DFT results

B3P2As (Pmm2); TASK; CBM effective mass 0.29 m₀
PdSe$_2$Br$_6$ (P$\bar{1}$, triclinic); rSCAN; CBM effective mass 1.40 m₀
C$_3$H$_3$BrN$_2$O$_3$ (P2$_1$/m, monoclinic), (100) plane strained biaxially by +0.5%; rVV10; CBM effective mass 4.06 m₀
C$_4$H$_4$O$_2$ (P2$_1$, monoclinic); PBEsol+D3(BJ); CBM effective mass 1.94 m₀
C$_{14}$H$_{24}$Pb$_2$ (C2/m, monoclinic); r2SCAN+rVV10; CBM effective mass 1.97 m₀
Ga4C2SSe (I-4), on the lattice of Al4C2SSe; MS2; CBM effective mass 0.31 m₀
Li$_3$POSe$_3$ (Cm, monoclinic); r²SCAN; CBM effective mass 1.01 m₀
Al2TeSe4 (C2/m), on the lattice of Ga2TeSe4; r2SCAN+D3(BJ); CBM effective mass 0.30 m₀
Cs2SnIClBr2 (Pm); PBEsol (remark: doubtful: the gap is so narrow that the bands may be inverted); CBM effective mass 1.14 m₀
C$_2$N$_4$O$_4$S$_3$ (C2/c, monoclinic), pressure: 3 GPa; LDA; CBM effective mass 1.89 m₀
Cs$_2$AuAs (Cmcm, orthorhombic), at the lattice parameters of Cs$_2$AuSb; r²SCAN; CBM effective mass 0.30 m₀
Cu$_2$InGaO$_4$ (P$\bar{6}$m2, hexagonal); LDA; CBM effective mass 0.54 m₀